Simulation summary

Sr3As4 (Fdd2), (0 1 0) face, 4.4 Å slab / rev-vdW-DF2 / EA 2.49 eV